Calculated properties

Crystal & Symmetry & System & Method & Remark & Result & experiment \\
\hline
Ti3Se & Cmcm & (010) surface, 4.7 Å film & r2SCAN+D3(BJ)-ATM & - & work function Φ 3.8 eV & - \\
Zr2CrZn & P4/mmm & (110) surface, 6.9 Å film & HSE & - & magnetic moment per atom 0.5 μB/atom & - \\
monoclinic SnS & P2$_1$/m & neutral sulfur vacancy defect, 32-atom simulation cell, Sn-rich chemical potentials & HSE & doubtful: it includes the strain energy of another functional's geometry & defect formation energy 1.2 eV & - \\
D019 Co3Pt & P63/mmc & - & r2SCAN+rVV10 & - & magnetic moment per atom 1.5 μB/atom & - \\
tetragonal Ga$_2$SiS & I$\bar{4}$2d & antimony atom occupying a silicon lattice site, 25% Sb substitution & r²SCAN & - & unit cell dimension a 5.598 Å; c-axis lattice parameter 11.48 Å; mean dopant–neighbour distance over the 4 closest atoms 2.615 Å; relative change in volume per atom 4.437 % & - \\
monoclinic Ag$_2$Te$_3$Mo$_3$O$_{16}$ & C2 & neutral tellurium self-interstitial, cell size N$_{atoms}$ = 24 & r2SCANh & - & theoretical largest energy gap near the Fermi level 0.837 eV; theoretical energy separation between the highest filled and lowest empty states 0.828 eV; net spin magnetisation per cell 4 μB & undoped Ag2Te3Mo3O16 (C2): band gap = 2.85 eV \\
Pb4SnS5 & I4/m & (110) surface, 19.7 Å film & HSE & - & ⟨d$_{NN}$⟩ 2.760 Å; separation of the film's two opposite outermost atomic planes 18.41 Å; minimum nearest-neighbour distance 2.575 Å & - \\
(101) tetragonal Sr$_6$Sb$_3$O$_2$ surface & I4/mmm & 4.9-Å-thick slab & AM05 & doubtful & work function Φ 2.4 eV & - \\
MnCs$_2$Br$_6$ & - & (111) film, ca. 12 Å thick, in the ordered crystal's own setting, outermost Cs sites occupied by Rb & HSE & - & valence band maximum below the vacuum level 6.9 eV & - \\
Zr5TaGe4 & P4/m & - & LDA & doubtful: it includes the strain energy of another functional's geometry & ΔH$_f$ -0.8 eV/atom & - \\
orthorhombic NiPd$_6$Cr$_2$ & Fmmm & - & PET-OMat-S (machine-learned potential) & not the ground state & lowest zone-center optical phonon frequency (negative if imaginary) 108.6 1/cm & - \\
Cs2PdTe2 & Immm & (100) surface, 8.1 Å film & r²SCAN & - & ⟨d$_{NN}$⟩ 3.022 Å; separation of the film's two opposite outermost atomic planes 7.181 Å; minimum nearest-neighbour distance 2.506 Å & - \\